Calculated properties

Formula	Case	Method	Remark	Quadrupole coupling C_Q of ¹⁷O [MHz]	Field-gradient asymmetry η
amorphous InGaZnO$_{4}$	O atom (bonded to 2 Ga and 1 Zn; 2.46 Å from the defect) at interstitial H (charge -1; as H on metal; nearest metals Zn at 1.6 Å, Ga at 1.9 Å, Zn at 2.7 Å, Zn at 3.0 Å and Zn at 3.6 Å)	r2SCAN meta-GGA	such values missed their lab check; a learned potential made the glass; usually not the lowest form at this charge	3.39	0.71